Relaxed structures from a DFT study of Ir on Zn's site in ZnO (P63mc)

They can include metastable forms and reference structures, such as a clean host or a free molecule. Learned potentials proposed many of the starting structures, and made any amorphous part.

A periodic cell (IrO150Zn149, charge +3), relaxed in r2SCAN:
300
Lattice="16.1778 0 0 -8.0889 14.0103 0 0 0 15.6339" pbc="T T T"
Zn -0.001 1.861 0.001
Zn 3.234 1.868 0
Zn 6.468 1.874 0.001
Zn 9.708 1.874 0.001
Zn 12.942 1.868 0
Zn -1.618 4.643 0.038
Zn 1.617 4.643 0.037
Zn 4.856 4.665 0.001
Zn 11.32 4.665 0.001
Zn -0.001 7.478 0.004
Zn 6.477 7.471 0.001
Zn 9.699 7.471 0.001
Zn -4.878 10.288 0.038
Zn -1.614 10.271 0.004
Zn 1.612 10.271 0.004
Zn 4.876 10.288 0.037
Zn 8.088 10.275 0
Zn -6.478 13.08 0.001
Zn -3.26 13.09 0.038
Zn 3.259 13.09 0.038
Zn 6.477 13.08 0.001
Zn -3.263 7.457 0.063
Zn 3.262 7.457 0.063
Zn -0.001 13.107 0.063
O -0.001 1.868 1.973
O 3.236 1.869 1.972
O 6.471 1.866 1.972
O 9.706 1.866 1.972
O 12.94 1.869 1.972
O -1.615 4.671 1.998
O 1.613 4.672 1.998
O 4.851 4.671 1.972
O 8.088 4.67 1.965
O 11.325 4.671 1.972
O -3.237 7.472 2.016
O -0.001 7.503 1.971
O 3.235 7.472 2.016
O 6.469 7.473 1.972
O 9.708 7.473 1.972
O -4.851 10.277 1.998
O -1.592 10.259 1.971
O 1.59 10.259 1.971
O 4.85 10.277 1.998
O 8.088 10.273 1.972
O -6.471 13.076 1.973
O -3.237 13.072 1.998
O -0.001 13.077 2.016
O 3.235 13.072 1.998
O 6.47 13.076 1.973
Zn 1.617 0.934 2.603
Zn 4.853 0.942 2.612
Zn 11.323 0.942 2.612
Zn 14.559 0.934 2.603
Zn 8.088 0.952 2.62
Zn -0.001 3.723 2.623
Zn 3.242 3.732 2.612
Zn 6.473 3.738 2.6
Zn 9.703 3.737 2.6
Zn 12.934 3.732 2.612
Zn -1.615 6.534 2.614
Zn 1.613 6.534 2.614
Zn 4.868 6.529 2.62
Zn 8.088 6.535 2.6
Zn 11.308 6.529 2.62
Zn -3.238 9.345 2.614
Zn 3.236 9.345 2.614
Zn 6.478 9.336 2.612
Zn 9.699 9.336 2.612
Zn -4.866 12.149 2.623
Zn -1.624 12.141 2.614
Zn 1.622 12.141 2.614
Zn 4.864 12.149 2.623
Zn 8.088 12.142 2.603
Zn -0.001 9.34 2.688
O 1.618 0.934 4.578
O 4.854 0.939 4.586
O 8.088 0.94 4.593
O 11.322 0.939 4.586
O 14.559 0.934 4.578
O -0.001 3.736 4.596
O 3.24 3.735 4.586
O 6.472 3.737 4.575
O 9.705 3.737 4.575
O 12.937 3.735 4.586
O -1.622 6.533 4.596
O 1.621 6.533 4.596
O 4.858 6.535 4.593
O 8.088 6.537 4.575
O 11.318 6.535 4.593
O -3.242 9.339 4.596
O 3.241 9.339 4.596
O 6.474 9.336 4.586
O 9.703 9.336 4.586
O -4.854 12.143 4.596
O -1.621 12.148 4.596
O 1.619 12.148 4.596
O 4.853 12.143 4.596
O 8.088 12.142 4.578
O -0.001 9.34 4.695
Zn -0.001 1.86 5.207
Zn 3.232 1.866 5.206
Zn 6.469 1.877 5.21
Zn 9.708 1.877 5.21
Zn 12.945 1.866 5.206
Zn -1.626 4.651 5.211
Zn 1.624 4.651 5.211
Zn 4.86 4.664 5.21
Zn 8.088 4.67 5.202
Zn 11.317 4.664 5.21
Zn -0.001 7.411 5.203
Zn -3.251 7.464 5.207
Zn 3.249 7.464 5.207
Zn 6.479 7.469 5.21
Zn 9.697 7.469 5.21
Zn -4.874 10.277 5.211
Zn -1.671 10.305 5.203
Zn 1.67 10.305 5.203
Zn 4.872 10.277 5.211
Zn 8.088 10.278 5.206
Zn -6.479 13.08 5.207
Zn -3.249 13.092 5.211
Zn -0.001 13.093 5.207
Zn 3.247 13.092 5.211
Zn 6.477 13.08 5.207
O -0.001 1.866 7.186
O 3.231 1.866 7.186
O 6.469 1.869 7.19
O 9.707 1.869 7.19
O 12.945 1.866 7.186
O -1.619 4.664 7.195
O 1.617 4.664 7.195
O 4.852 4.669 7.19
O 8.088 4.67 7.181
O 11.324 4.668 7.19
O -3.239 7.471 7.195
O -0.001 7.45 7.241
O 3.237 7.471 7.195
O 6.472 7.473 7.19
O 9.705 7.473 7.19
O -4.859 10.277 7.195
O -1.638 10.285 7.241
O 1.636 10.285 7.241
O 4.858 10.277 7.195
O 8.088 10.278 7.186
O -6.474 13.077 7.186
O -3.241 13.079 7.195
O -0.001 13.079 7.195
O 3.24 13.079 7.195
O 6.472 13.077 7.186
Zn -0.001 9.34 7.383
Zn 1.615 0.933 7.807
Zn 4.848 0.946 7.806
Zn 11.328 0.946 7.806
Zn 14.562 0.933 7.807
Zn 8.088 0.953 7.809
Zn -0.001 3.723 7.808
Zn 3.243 3.727 7.806
Zn 6.475 3.739 7.807
Zn 9.701 3.739 7.807
Zn 12.933 3.726 7.806
Zn -1.655 6.509 7.811
Zn 1.654 6.509 7.811
Zn 4.869 6.529 7.809
Zn 8.088 6.533 7.807
Zn 11.308 6.529 7.809
Zn -3.28 9.323 7.811
Zn 3.278 9.323 7.811
Zn 6.483 9.338 7.806
Zn 9.694 9.338 7.806
Zn -4.866 12.149 7.808
Zn 4.864 12.149 7.808
Zn 8.088 12.145 7.807
Zn -1.625 12.188 7.811
Zn 1.624 12.188 7.811
O 1.617 0.934 9.788
O 4.855 0.937 9.79
O 8.088 0.937 9.795
O 11.321 0.937 9.79
O 14.559 0.934 9.788
O -0.001 3.742 9.794
O 3.239 3.737 9.79
O 6.473 3.738 9.788
O 9.703 3.738 9.788
O 12.937 3.737 9.79
O -1.631 6.541 9.811
O 1.629 6.541 9.811
O 4.855 6.537 9.795
O 8.088 6.535 9.788
O 11.321 6.537 9.795
O -3.24 9.328 9.811
O 3.239 9.328 9.811
O 6.472 9.336 9.79
O 9.704 9.336 9.79
O -4.849 12.139 9.794
O 4.848 12.139 9.794
O 8.088 12.142 9.787
O -1.61 12.152 9.811
O 1.609 12.152 9.811
Zn -0.001 7.366 10.345
Zn -1.711 10.327 10.345
Zn 1.709 10.328 10.345
Zn -0.001 1.861 10.409
Zn 3.231 1.866 10.406
Zn 6.468 1.879 10.411
Zn 9.708 1.879 10.411
Zn 12.945 1.866 10.406
Zn -1.627 4.639 10.41
Zn 1.626 4.639 10.41
Zn 4.861 4.663 10.411
Zn 8.088 4.67 10.414
Zn 11.316 4.663 10.411
Zn -3.265 7.455 10.428
Zn 3.264 7.455 10.428
Zn 6.481 7.469 10.411
Zn 9.696 7.469 10.411
Zn -4.886 10.282 10.41
Zn 4.884 10.282 10.41
Zn 8.088 10.279 10.406
Zn -6.478 13.08 10.409
Zn -3.259 13.1 10.41
Zn -0.001 13.11 10.428
Zn 3.258 13.1 10.41
Zn 6.477 13.08 10.409
O -0.001 9.34 10.641
O -0.001 1.869 12.389
O 3.227 1.863 12.387
O 6.464 1.86 12.392
O 9.713 1.86 12.392
O 12.95 1.863 12.387
O -1.608 4.675 12.395
O 1.606 4.675 12.395
O 4.842 4.668 12.392
O 8.088 4.67 12.393
O 11.334 4.668 12.392
O -3.22 7.481 12.415
O 3.219 7.481 12.415
O 6.467 7.482 12.392
O 9.71 7.482 12.392
O -4.845 10.281 12.395
O 4.843 10.281 12.395
O 8.088 10.284 12.387
O -6.471 13.076 12.389
O -3.238 13.065 12.395
O -0.001 13.058 12.415
O 3.236 13.065 12.395
O 6.469 13.076 12.389
O -0.001 7.484 12.533
O -1.608 10.268 12.533
O 1.607 10.268 12.533
Ir -0.001 9.34 12.713
Zn 1.61 0.93 13.025
Zn 14.567 0.93 13.025
Zn 4.838 0.952 13.027
Zn 8.088 0.975 13.031
Zn 11.339 0.952 13.027
Zn -0.001 3.711 13.041
Zn 3.243 3.714 13.027
Zn 6.471 3.737 13.02
Zn 9.705 3.737 13.02
Zn 12.933 3.714 13.027
Zn 4.888 6.518 13.031
Zn 8.088 6.537 13.02
Zn 11.288 6.518 13.031
Zn 6.494 9.344 13.027
Zn 9.683 9.344 13.027
Zn -4.876 12.155 13.041
Zn 4.874 12.155 13.041
Zn 8.088 12.151 13.025
Zn -1.753 6.437 13.131
Zn 1.751 6.437 13.131
Zn -3.392 9.275 13.131
Zn 3.39 9.275 13.131
Zn -1.639 12.31 13.131
Zn 1.638 12.31 13.131
O -0.001 9.34 14.774
O 1.619 0.935 14.998
O 4.854 0.927 14.998
O 8.088 0.928 14.999
O 11.322 0.927 14.998
O 14.558 0.935 14.998
O -0.001 3.742 15.008
O 3.229 3.741 14.998
O 6.468 3.735 14.993
O 9.708 3.735 14.993
O 12.947 3.741 14.998
O 4.848 6.541 14.999
O 8.088 6.54 14.993
O 11.329 6.541 14.999
O 6.463 9.342 14.998
O 9.713 9.342 14.998
O -4.849 12.139 15.008
O 4.847 12.139 15.008
O 8.088 12.14 14.998
O -1.624 6.544 15.053
O 1.622 6.544 15.053
O -3.234 9.333 15.053
O 3.233 9.333 15.053
O -1.611 12.144 15.053
O 1.61 12.144 15.053
Zn 8.088 4.67 15.626

A periodic cell (IrO150Zn149, charge +2, net moment 1 μB), relaxed in r2SCAN:
300
Lattice="16.1778 0 0 -8.0889 14.0103 0 0 0 15.6339" pbc="T T T"
Zn 6.461 1.882 0
Zn 12.868 1.911 0.009
Zn -1.635 4.679 0.003
Zn 1.606 4.677 0.007
Zn -3.221 7.438 0.004
Zn 9.689 7.473 0
Zn -1.589 10.257 0.009
Zn 4.842 10.28 0.007
Zn 0.037 13.08 0.004
Zn 3.219 13.086 0.003
Zn -0.145 1.935 0.086
Zn 3.243 1.887 0.05
Zn -4.806 10.117 0.092
Zn 8.076 10.258 0.05
Zn -3.077 13.114 0.092
Zn 6.341 13.168 0.086
O -6.415 13.044 1.766
O -0.018 1.858 2.028
O 3.223 1.851 1.998
O 6.458 1.868 1.972
O 9.693 1.874 1.97
O 12.925 1.878 1.981
O -1.619 4.661 1.976
O 1.612 4.661 1.978
O 4.839 4.666 1.971
O 8.076 4.677 1.968
O 11.312 4.679 1.97
O -3.233 7.466 1.977
O 0.002 7.466 1.972
O 3.236 7.472 1.972
O 6.468 7.486 1.971
O 9.699 7.483 1.972
O -4.843 10.252 2.029
O -1.611 10.27 1.981
O 1.624 10.276 1.973
O 4.858 10.283 1.978
O 8.097 10.293 1.998
O -3.211 13.078 2.028
O 0.006 13.077 1.977
O 3.243 13.082 1.976
O 6.471 13.096 2.028
Zn 1.607 0.897 2.578
Zn 4.86 0.947 2.643
Zn 8.081 0.938 2.607
Zn 11.303 0.94 2.61
Zn -0.003 3.749 2.634
Zn 3.228 3.74 2.62
Zn 6.464 3.742 2.604
Zn 9.694 3.743 2.6
Zn 12.926 3.751 2.61
Zn -1.612 6.531 2.609
Zn 1.621 6.537 2.606
Zn 4.853 6.538 2.602
Zn 8.081 6.541 2.604
Zn 11.317 6.542 2.607
Zn -3.202 9.317 2.64
Zn 0.015 9.331 2.606
Zn 3.238 9.337 2.606
Zn 6.464 9.344 2.62
Zn 9.699 9.328 2.643
Zn -4.831 12.129 2.608
Zn -1.581 12.124 2.64
Zn 1.626 12.14 2.609
Zn 4.84 12.138 2.633
Zn 8.115 12.17 2.578
Zn 14.518 0.958 2.66
O 1.615 0.899 4.56
O 4.851 0.933 4.607
O 8.082 0.935 4.581
O 11.318 0.936 4.584
O 14.55 0.939 4.62
O 0.002 3.734 4.601
O 3.231 3.73 4.589
O 6.466 3.736 4.578
O 9.7 3.74 4.576
O 12.937 3.74 4.584
O -1.615 6.534 4.582
O 1.621 6.535 4.58
O 4.855 6.537 4.578
O 8.086 6.542 4.578
O 11.321 6.543 4.581
O -3.226 9.337 4.605
O 0.007 9.336 4.58
O 3.24 9.339 4.58
O 6.474 9.347 4.589
O 9.706 9.342 4.607
O -4.864 12.148 4.582
O -1.61 12.136 4.605
O 1.622 12.142 4.582
O 4.856 12.141 4.601
O 8.117 12.161 4.56
Zn 0.006 1.865 5.204
Zn 3.225 1.865 5.203
Zn 6.476 1.876 5.219
Zn 9.699 1.874 5.208
Zn 12.922 1.879 5.224
Zn -1.624 4.669 5.216
Zn 1.619 4.676 5.221
Zn 4.852 4.671 5.211
Zn 8.083 4.673 5.206
Zn 11.315 4.673 5.208
Zn -3.234 7.459 5.216
Zn 0.004 7.468 5.21
Zn 3.237 7.471 5.208
Zn 6.469 7.472 5.211
Zn 9.702 7.464 5.219
Zn -4.846 10.267 5.211
Zn -1.601 10.264 5.226
Zn 1.623 10.273 5.209
Zn 4.849 10.27 5.221
Zn 8.086 10.284 5.203
Zn -3.226 13.073 5.211
Zn 0.012 13.082 5.216
Zn 3.233 13.082 5.216
Zn 6.476 13.073 5.204
Zn -6.464 13.072 5.27
O -0.003 1.869 7.189
O 3.237 1.87 7.188
O 6.472 1.871 7.195
O 9.702 1.872 7.185
O 12.933 1.873 7.198
O -1.622 4.667 7.191
O 1.619 4.667 7.197
O 4.853 4.67 7.189
O 8.085 4.672 7.184
O 11.318 4.672 7.185
O -3.235 7.462 7.192
O 0.003 7.468 7.186
O 3.237 7.471 7.185
O 6.471 7.472 7.189
O 9.704 7.47 7.195
O -4.848 10.263 7.196
O -1.611 10.27 7.199
O 1.622 10.273 7.186
O 4.856 10.274 7.197
O 8.088 10.272 7.188
O -3.223 13.077 7.196
O 0.009 13.081 7.192
O 3.236 13.081 7.191
O 6.469 13.078 7.189
O -6.465 13.072 7.277
Zn 4.861 0.941 7.811
Zn 8.092 0.938 7.816
Zn 11.313 0.938 7.816
Zn 14.547 0.941 7.805
Zn 1.617 0.983 7.799
Zn -0.005 3.746 7.812
Zn 3.241 3.745 7.817
Zn 6.472 3.741 7.816
Zn 9.701 3.739 7.811
Zn 12.933 3.744 7.816
Zn -1.612 6.536 7.813
Zn 1.621 6.54 7.814
Zn 4.852 6.539 7.812
Zn 8.085 6.534 7.816
Zn 11.322 6.534 7.816
Zn -3.22 9.322 7.812
Zn 0.012 9.333 7.816
Zn 3.235 9.336 7.814
Zn 6.465 9.331 7.817
Zn 9.704 9.33 7.811
Zn -4.8 12.112 7.796
Zn -1.595 12.137 7.812
Zn 1.623 12.138 7.813
Zn 4.842 12.141 7.812
Zn 8.046 12.118 7.799
O 1.616 0.947 9.828
O 4.848 0.935 9.797
O 8.084 0.935 9.795
O 11.317 0.936 9.794
O 14.554 0.937 9.791
O 0 3.735 9.795
O 3.233 3.732 9.801
O 6.466 3.737 9.796
O 9.701 3.739 9.79
O 12.937 3.741 9.794
O -1.611 6.534 9.791
O 1.622 6.534 9.793
O 4.852 6.538 9.792
O 8.085 6.542 9.796
O 11.321 6.542 9.795
O -3.221 9.331 9.793
O 0.01 9.334 9.794
O 3.241 9.338 9.793
O 6.473 9.344 9.801
O 9.703 9.344 9.797
O -4.825 12.126 9.83
O -1.603 12.134 9.793
O 1.625 12.138 9.791
O 4.854 12.143 9.795
O 8.077 12.137 9.828
Zn -6.459 13.069 10.017
Zn -0.032 1.886 10.419
Zn 3.258 1.885 10.433
Zn 6.476 1.875 10.419
Zn 9.701 1.875 10.416
Zn 12.925 1.877 10.412
Zn -1.624 4.671 10.414
Zn 1.615 4.675 10.418
Zn 4.854 4.676 10.417
Zn 8.086 4.672 10.416
Zn 11.316 4.672 10.416
Zn -3.229 7.456 10.413
Zn 0.005 7.468 10.416
Zn 3.235 7.472 10.417
Zn 6.466 7.468 10.417
Zn 9.703 7.464 10.419
Zn -4.84 10.225 10.411
Zn 8.085 10.246 10.433
Zn -1.602 10.265 10.415
Zn 1.624 10.271 10.416
Zn 4.848 10.274 10.418
Zn -3.186 13.089 10.411
Zn 0.017 13.078 10.413
Zn 3.231 13.08 10.414
Zn 6.44 13.095 10.419
O 3.223 1.849 12.424
O -0.014 1.854 12.406
O 6.459 1.868 12.402
O 9.694 1.877 12.396
O 12.926 1.877 12.394
O -1.623 4.658 12.395
O 1.612 4.658 12.401
O 4.844 4.668 12.399
O 8.079 4.676 12.396
O 11.311 4.676 12.396
O -3.232 7.451 12.393
O 0.004 7.465 12.396
O 3.237 7.471 12.396
O 6.469 7.481 12.399
O 9.7 7.482 12.402
O -4.837 10.232 12.398
O -1.61 10.269 12.399
O 1.626 10.274 12.396
O 4.861 10.285 12.401
O 8.099 10.294 12.424
O -3.191 13.083 12.398
O 0.02 13.083 12.393
O 3.243 13.086 12.395
O 6.476 13.095 12.406
Zn 4.864 0.937 13.039
Zn 8.086 0.939 13.021
Zn 11.306 0.943 13.02
Zn 1.596 1.004 13.02
Zn 14.522 0.956 13.037
Zn -0.011 3.746 13.025
Zn 3.235 3.748 13.024
Zn 6.468 3.741 13.021
Zn 9.696 3.742 13.023
Zn 12.925 3.747 13.02
Zn -1.608 6.527 13.017
Zn 1.622 6.536 13.02
Zn 4.851 6.539 13.021
Zn 8.083 6.537 13.021
Zn 11.319 6.538 13.021
Zn -3.197 9.298 13.023
Zn 0.017 9.33 13.02
Zn 3.24 9.338 13.02
Zn 6.461 9.335 13.024
Zn 9.709 9.329 13.039
Zn -4.689 12.047 12.981
Zn -1.562 12.129 13.023
Zn 1.632 12.139 13.017
Zn 4.839 12.146 13.025
Zn 8.017 12.126 13.02
O -6.392 13.03 13.228
O 4.81 0.915 15.022
O 8.061 0.932 15.002
O 11.293 0.938 15
O 14.5 0.968 15.013
O -0.009 3.732 15.005
O 3.211 3.705 15.007
O 6.45 3.738 15
O 9.687 3.747 15.001
O 12.923 3.761 15
O -1.606 6.533 14.996
O 1.624 6.529 14.998
O 4.852 6.539 15
O 8.077 6.556 15
O 11.312 6.563 15.002
O -3.206 9.317 15.002
O 0.015 9.332 14.998
O 3.247 9.339 14.998
O 6.486 9.377 15.007
O 9.701 9.387 15.022
O -1.583 12.128 15.002
O 1.628 12.134 14.996
O 4.852 12.152 15.005
O 1.481 0.929 15.108
O -4.685 12.044 15.093
O 8.026 12.263 15.108
Ir -6.349 13.006 15.314
Zn 9.676 1.881 15.629
Zn 4.837 4.675 15.631
Zn 8.069 4.681 15.627
Zn 11.298 4.689 15.629
Zn 0.01 7.467 15.631
Zn 3.233 7.474 15.631
Zn 6.458 7.484 15.631
Zn 1.627 10.268 15.631

A periodic cell (IrO150Zn149, charge +1, net moment 2 μB), relaxed in r2SCAN:
300
Lattice="16.1778 0 0 -8.0889 14.0103 0 0 0 15.6339" pbc="T T T"
Zn -0.01 1.901 0.043
Zn 6.523 1.875 0.007
Zn 9.732 1.861 -0.001
Zn 12.959 1.858 0.001
Zn -1.615 4.678 0.003
Zn 1.627 4.68 0.004
Zn 4.886 4.692 0.01
Zn 8.109 4.658 0
Zn 11.343 4.651 -0.001
Zn 6.468 7.432 0.009
Zn 9.726 7.423 0.007
Zn -3.229 7.464 0.002
Zn -4.851 10.23 0.038
Zn 4.849 10.261 0.004
Zn -3.196 13.096 0.038
Zn 0.01 13.074 0.002
Zn 3.23 13.069 0.003
Zn 6.437 13.068 0.043
Zn 3.39 1.965 0.083
Zn 8.082 10.091 0.083
O -6.539 13.115 1.797
O -0.005 1.881 2.004
O 3.26 1.882 2.034
O 6.485 1.87 1.982
O 9.717 1.863 1.975
O 12.95 1.863 1.976
O -1.616 4.676 1.979
O 1.623 4.674 1.98
O 4.863 4.671 1.985
O 8.098 4.664 1.976
O 11.333 4.663 1.975
O -3.239 7.479 1.979
O -0.003 7.476 1.975
O 3.237 7.471 1.975
O 6.474 7.463 1.985
O 9.712 7.458 1.982
O 8.088 10.246 2.034
O -4.871 10.277 2.007
O -1.626 10.279 1.975
O 1.613 10.275 1.975
O 4.852 10.268 1.98
O -3.248 13.09 2.007
O -0.008 13.075 1.979
O 3.231 13.072 1.979
O 6.457 13.073 2.004
Zn -4.908 12.174 2.531
Zn 1.621 0.941 2.582
Zn 4.883 0.942 2.64
Zn 8.103 0.932 2.609
Zn 11.331 0.93 2.606
Zn 14.558 0.935 2.622
Zn 6.482 3.738 2.612
Zn 9.716 3.731 2.605
Zn 12.949 3.732 2.606
Zn 0.002 3.757 2.619
Zn 3.24 3.764 2.633
Zn -1.62 6.545 2.607
Zn 1.614 6.547 2.604
Zn 4.85 6.54 2.613
Zn 8.092 6.528 2.612
Zn 11.333 6.527 2.609
Zn -3.237 9.346 2.612
Zn -0.007 9.344 2.602
Zn 3.226 9.338 2.604
Zn 6.448 9.322 2.633
Zn 9.714 9.311 2.64
Zn -1.623 12.141 2.612
Zn 1.61 12.14 2.607
Zn 4.836 12.13 2.619
Zn 8.084 12.135 2.583
O -4.889 12.163 4.534
O 1.617 0.921 4.569
O 4.859 0.939 4.609
O 8.093 0.933 4.585
O 11.328 0.932 4.583
O 14.561 0.933 4.596
O 0.001 3.742 4.593
O 3.234 3.745 4.604
O 6.474 3.737 4.588
O 9.711 3.733 4.582
O 12.946 3.733 4.583
O -1.621 6.542 4.583
O 1.614 6.544 4.581
O 4.851 6.539 4.588
O 8.09 6.535 4.588
O 11.327 6.535 4.585
O -3.24 9.347 4.587
O -0.005 9.343 4.58
O 3.229 9.34 4.581
O 6.462 9.337 4.604
O 9.705 9.332 4.609
O -1.626 12.142 4.587
O 1.612 12.142 4.583
O 4.848 12.138 4.593
O 8.1 12.148 4.57
Zn 0.001 1.874 5.199
Zn 3.234 1.873 5.2
Zn 6.484 1.872 5.22
Zn 9.711 1.867 5.211
Zn 12.939 1.869 5.214
Zn -1.622 4.677 5.212
Zn 1.615 4.684 5.219
Zn 4.862 4.673 5.217
Zn 8.096 4.666 5.213
Zn 11.328 4.666 5.211
Zn -3.238 7.476 5.211
Zn -0.003 7.477 5.209
Zn 3.232 7.474 5.212
Zn 6.472 7.463 5.217
Zn 9.709 7.459 5.22
Zn -4.855 10.293 5.184
Zn -1.618 10.274 5.213
Zn 1.612 10.274 5.209
Zn 4.84 10.27 5.219
Zn 8.084 10.273 5.2
Zn -6.479 13.081 5.243
Zn -3.253 13.068 5.184
Zn -0.005 13.076 5.211
Zn 3.227 13.076 5.212
Zn 6.467 13.072 5.199
O -0.006 1.877 7.185
O 3.239 1.875 7.187
O 6.477 1.87 7.195
O 9.709 1.867 7.188
O 12.94 1.869 7.192
O -1.623 4.675 7.19
O 1.616 4.676 7.195
O 4.86 4.672 7.193
O 8.093 4.667 7.19
O 11.326 4.668 7.188
O -3.239 7.474 7.188
O -0.003 7.476 7.187
O 3.233 7.473 7.189
O 6.473 7.465 7.193
O 9.708 7.466 7.195
O -4.855 10.277 7.173
O -1.623 10.277 7.191
O 1.613 10.274 7.187
O 4.847 10.273 7.195
O 8.084 10.267 7.187
O -3.239 13.077 7.173
O -0.004 13.078 7.188
O 3.228 13.078 7.19
O 6.46 13.077 7.185
O -6.479 13.081 7.251
Zn 4.862 0.935 7.8
Zn 8.095 0.934 7.817
Zn 11.323 0.934 7.817
Zn 14.553 0.938 7.808
Zn 1.616 0.983 7.789
Zn 6.477 3.738 7.819
Zn 9.71 3.734 7.816
Zn 12.941 3.737 7.817
Zn -0.006 3.751 7.813
Zn 3.239 3.752 7.808
Zn -1.62 6.544 7.813
Zn 1.614 6.546 7.818
Zn 4.849 6.54 7.816
Zn 8.09 6.531 7.819
Zn 11.327 6.532 7.817
Zn -3.237 9.338 7.81
Zn -0.004 9.342 7.816
Zn 3.226 9.339 7.818
Zn 6.459 9.329 7.808
Zn 9.709 9.332 7.8
Zn -4.822 12.124 7.789
Zn -1.617 12.144 7.81
Zn 1.611 12.141 7.813
Zn 4.837 12.139 7.813
Zn 8.045 12.119 7.789
O 4.856 0.931 9.783
O 8.092 0.932 9.795
O 11.329 0.931 9.795
O 14.565 0.931 9.791
O 1.618 0.956 9.816
O 0 3.745 9.793
O 3.235 3.747 9.788
O 6.474 3.735 9.796
O 9.711 3.733 9.794
O 12.947 3.733 9.795
O -1.62 6.545 9.791
O 1.613 6.543 9.796
O 4.848 6.541 9.793
O 8.09 6.536 9.796
O 11.327 6.536 9.795
O -3.244 9.347 9.791
O -0.008 9.345 9.794
O 3.228 9.341 9.795
O 6.461 9.334 9.788
O 9.71 9.339 9.783
O -4.851 12.141 9.81
O -1.628 12.145 9.791
O 1.61 12.14 9.791
O 4.845 12.137 9.793
O 8.069 12.13 9.816
Zn -6.483 13.083 10.051
Zn -0.026 1.894 10.424
Zn 3.269 1.894 10.409
Zn 6.479 1.869 10.418
Zn 9.71 1.867 10.42
Zn 12.94 1.869 10.422
Zn -1.622 4.681 10.418
Zn 1.619 4.68 10.421
Zn 4.86 4.676 10.416
Zn 8.095 4.666 10.421
Zn 11.327 4.667 10.42
Zn -3.236 7.475 10.418
Zn -0.003 7.478 10.421
Zn 3.232 7.474 10.421
Zn 6.469 7.463 10.416
Zn 9.709 7.464 10.418
Zn 8.083 10.232 10.409
Zn -4.857 10.254 10.432
Zn -1.622 10.276 10.42
Zn 1.611 10.274 10.421
Zn 4.845 10.268 10.421
Zn -3.22 13.089 10.432
Zn -0.004 13.075 10.418
Zn 3.223 13.074 10.418
Zn 6.435 13.085 10.424
O -0.008 1.888 12.402
O 3.268 1.891 12.384
O 6.479 1.866 12.397
O 9.716 1.864 12.397
O 12.956 1.86 12.401
O -1.622 4.681 12.396
O 1.622 4.672 12.402
O 4.869 4.673 12.393
O 8.1 4.664 12.399
O 11.333 4.663 12.397
O -3.242 7.484 12.396
O -0.004 7.478 12.398
O 3.235 7.472 12.399
O 6.476 7.457 12.393
O 9.712 7.466 12.397
O 8.085 10.233 12.384
O -4.876 10.296 12.407
O -1.634 10.283 12.399
O 1.61 10.275 12.399
O 4.854 10.269 12.401
O -3.266 13.085 12.407
O -0.014 13.076 12.396
O 3.223 13.074 12.396
O 6.449 13.073 12.402
Zn 4.871 0.943 13.042
Zn 8.099 0.933 13.023
Zn 11.331 0.931 13.025
Zn 14.566 0.93 13.04
Zn 1.638 1.08 13.023
Zn 6.482 3.735 13.025
Zn 9.716 3.73 13.025
Zn 12.948 3.731 13.025
Zn -0.008 3.769 13.033
Zn 3.252 3.767 13.031
Zn 1.613 6.547 13.026
Zn 4.852 6.539 13.022
Zn 8.094 6.529 13.025
Zn 11.33 6.529 13.023
Zn -1.625 6.551 13.025
Zn -3.245 9.345 13.031
Zn -0.011 9.346 13.025
Zn 3.225 9.339 13.026
Zn 6.452 9.31 13.031
Zn 9.707 9.32 13.042
Zn -1.627 12.148 13.031
Zn 1.603 12.142 13.025
Zn 4.82 12.132 13.033
Zn 7.972 12.051 13.023
Zn -4.826 12.126 13.085
O -6.56 13.127 13.212
O 4.897 0.94 15.017
O 8.116 0.928 15.001
O 11.348 0.924 15.003
O 14.596 0.913 15.018
O 0.007 3.743 15.009
O 6.485 3.736 15.004
O 9.723 3.726 15.003
O 12.963 3.72 15.003
O 3.263 3.778 15.006
O -1.614 6.538 15.001
O 1.615 6.542 15.003
O 4.848 6.541 14.998
O 8.095 6.526 15.004
O 11.343 6.517 15.001
O -3.235 9.331 15.007
O -0.006 9.344 15.002
O 3.231 9.34 15.003
O 6.449 9.295 15.006
O 9.723 9.3 15.017
O -1.609 12.146 15.007
O 1.62 12.139 15.001
O 4.851 12.132 15.008
O 1.741 1.137 15.064
O 7.974 11.933 15.063
O -4.775 12.097 15.076
Ir -6.655 13.182 15.332
Zn -0.001 7.478 15.631
Zn 3.232 7.474 15.632
Zn -1.621 10.276 15.632
Zn 1.613 10.272 15.631
